{"compound": "Zn2SSe", "space_group": "P63mc", "method": "LDA", "remark": "doubtful: it includes the strain energy of another functional's geometry", "E_f [eV per atom]": -0.8}
{"compound": "MgLa2", "space_group": "Cmcm", "method": "rev-vdW-DF2", "E_f [eV per atom]": -0.1}